Computed values

SrZnBiH in P3m1 by r²SCAN → enthalpy of formation -0.6 eV per atom
MgAl2GeN4 in I-42m by PBEsol → K_0 180 GPa
Pt2Si3 in P63/mmc, Au-for-Pt substitution, 1 in 16 by PBEsol → energy of substitution 1.7 eV
Pt5Ni3Si8 in Pm, Co-for-Ni substitution (site 1 of 3), 1 in 6 by HSEsol → density of electronic states g(E) within roughly 0.4 eV on either side of the Fermi level 0.194 states/eV per atom
Ca2GaSi in Amm2, (010) slab, 6.6 Å film by PBEsol → density of electronic states g(E) within roughly 0.2 eV on either side of the Fermi level 0.658 states/eV per atom
tin selenide in P21/m, 2D slab, 2 layers by rVV10 (remark: doubtful: the cells may differ in a second way, such as a distortion that only some of them made, so their differences needn't come from the stated change) → m_e* 0.15 m₀
Ti5Zn2Ga5 in C2/m, neutral Ti vacancy (next to 6 Ga, 2 Ti and 4 Zn), 36-atom cell by HSE06 → density of electronic states g(E) within roughly 0.4 eV on either side of the Fermi level 0.419 states/eV per atom
stibnite Sb2S3 in Pnma, Na substituting for Sb (3-fold site), 1 in 16 by r²SCAN+rVV10+SOC (remark: doubtful: it includes the strain energy of another functional's geometry) → energy of substitution 0.0 eV
MnFe3Co in Cm by r²SCAN (remark: doubtful) → mean atomic volume 12 Å³ per atom
TiPd4Ni3Ge4 in P-42m by r²SCAN → frequency of the lowest Γ-point optical mode (negative values denote imaginary frequencies) 54.17 cm^-1
zinc-blende indium phosphide, (110) slab, 18.7 Å film by WC → computed bandgap energy 0.9 eV [experiment: bulk InP (zincblende, F-43m): band gap = 1.29 eV (300 K)]
ZnCdGaNO2 in P21 by r²SCAN → enthalpy of formation -1.2 eV per atom